MgPt3O6 (space group #65), Li_Mg defect, 1 in every 4 substituted by r²SCAN → substitution energy E_sub 2.3 eV
Na3AuO2 (space group P42/mnm), Mg substituting for Au, 1 in 8 by PBEsol → substitution energy E_sub -0.8 eV
MgHg2Zn2Se5 (space group #119), Be_Mg defect, 1 in every 5 substituted by PBEsol → substitution energy E_sub 0.9 eV
MnRh4NiGa2 (space group #123), Zn_Ni defect, 1 in every 4 substituted by PBEsol → substitution energy E_sub -1.2 eV
Ca4MgGa3 (space group #123), Hg_Ga defect (site 1 of 3), 1 in every 12 substituted by PBEsol → substitution energy E_sub -0.3 eV
Sc2CdSe4 (space group #141), Ca_Sc defect, 1 in every 8 substituted by HSE06 → substitution energy E_sub 2.0 eV
argutite (GeO2), Pt_Ge defect, 1 in every 8 substituted by r²SCAN → substitution energy E_sub 3.7 eV
BaMgF4 (space group #36), Zn_Mg defect, 1 in every 4 substituted by revTPSS (remark: doubtful: it includes the strain energy of another functional's geometry) → substitution energy E_sub 3.8 eV
Ca2YCu4Ge4 (space group C2/m), La substituting for Ca, 1 in 6 by PET-OMat-S (machine-learned potential) → substitution energy E_sub -0.6 eV
Pd8Zn2Se (space group #123), P_Se defect, 1 in every 4 substituted by PBEsol → substitution energy E_sub -1.2 eV
NbMoRu6 (space group #123), W_Nb defect, 1 in every 4 substituted by MS-B86bl (remark: doubtful: it includes the strain energy of another functional's geometry) → substitution energy E_sub 0.5 eV
BeSe (space group #129), Sb_Se defect, 1 in every 16 substituted by r2SCAN+D4 (remark: doubtful: it includes the strain energy of another functional's geometry) → substitution energy E_sub 3.4 eV
MgO2 (space group #205), Ge_Mg defect, 1 in every 16 substituted by SG4 → substitution energy E_sub 4.6 eV
γ-TiAl (space group P4/mmm), Cd substituting for Al, 1 in 16 by r²SCAN (remark: doubtful) → substitution energy E_sub 1.1 eV
TiSe2O6 (space group #146), Bi_Ti defect, 1 in every 4 substituted by rVV10 → substitution energy E_sub 6.1 eV
Ba2YO3F (space group #129), Ca_Ba defect (5-fold site), 1 in every 8 substituted by PBEsol → substitution energy E_sub 0.3 eV
C (space group #227), P_C defect, 1 in every 32 substituted by r2SCAN+rVV10 (remark: doubtful: it includes the strain energy of another functional's geometry) → substitution energy E_sub 6.2 eV
MgPd2Ga (space group #225), Al_Mg defect, 1 in every 8 substituted by optPBE-vdW → substitution energy E_sub -0.1 eV
Pd3In7 (space group #229), Hf_In defect (7-fold site), 1 in every 28 substituted by PBEsol → substitution energy E_sub 0.6 eV
Mn2CoB2 (space group Cmmm), Al substituting for Co, 1 in 6 by optPBE-vdW (remark: doubtful: it includes the strain energy of another functional's geometry) → substitution energy E_sub -0.2 eV
CaY2In9 (space group #123), Sn_In defect (site 1 of 4), 1 in every 18 substituted by r²SCAN → substitution energy E_sub 0.1 eV
PtTa2S4Se2, Br_Se defect in a sheet, 1 in every 10 substituted by PBEsol → substitution energy E_sub 0.1 eV
Sc3RuAl3Sn2 (space group #189), Hf_Sc defect, 1 in every 9 substituted by HSE06 → substitution energy E_sub 0.6 eV
ordered Ge0.75Si0.25 (space group #160), In_Ge defect (site 4 of 12), 1 in every 36 substituted by r2SCAN+SOC (remark: doubtful: it includes the strain energy of another functional's geometry) → substitution energy E_sub 0.8 eV